DFT results

We ran RPA, on RPBE's structures on a (0001)-oriented surface of rhombohedral W₂Ti₂C₃ (space group #166) (sites: 2) and found that its ΔE_ads of CO at the RPA level is -1.77 eV.
We ran RPA, on RPBE's structures on the (001) surface of YZrNi2 (space group P21/m) and found that its ΔE_ads of CO at the RPA level is -1.92 eV.